Computed values

InO [I4/mmm], biaxially strained by -1% in the (001) plane | PET-OMAD-S+D3(BJ) (machine-learned potential) | strain energy E_s 1.899 meV per atom | average in-plane normal stress (+ tensile, − compressive) -1.728 GPa
Mg2CdSc6In3 [C2/m], +2.4% biaxial strain in the (100) plane, other dimensions held | PET-MAD-S 1.6 (machine-learned potential) | strain energy E_s 10.65 meV per atom | average in-plane normal stress (+ tensile, − compressive) 3.029 GPa
zinc-blende ZnS [F-43m], biaxially strained by +0.8% in the (110) plane | DFT-PBEsol | strain energy E_s 1.123 meV per atom | average in-plane normal stress (+ tensile, − compressive) 1.163 GPa
CaSn2 [P-3m1], +3% uniaxial deformation along [11-20] | optPBE-vdW | strain energy E_s 2.708 meV per atom | uniaxial stress (tension positive) 0.922 GPa